AlGeTe (R-3m), (0001) surface by r2SCAN → surface energy per unit area 0.03 J/m^2
low-pressure magnesium boron nitride, (21-30) slab by r2SCAN → surface energy per unit area 1.23 J/m^2
ilmenite nickel titanate (R-3), (10-14) slab by r2SCAN → surface energy per unit area 1.10 J/m^2
double perovskite LiSm2OsO6, (10-2) slab by r2SCAN → surface energy per unit area 1.19 J/m^2
LiTiO(AsO4) (lithium titanyl arsenate) (Pnma), (001) slab by r2SCAN → surface energy per unit area 0.64 J/m^2
half-Heusler ScPtSb (F-43m), (210) slab by r2SCAN → surface energy per unit area 1.46 J/m^2
ordered CuInSe0.5S1.5 (C2), (20-1) slab by r²SCAN+rVV10 → surface energy per unit area 0.65 J/m^2
Ba4UN4 (C2/m), (001) surface by r2SCAN → surface energy per unit area 0.25 J/m^2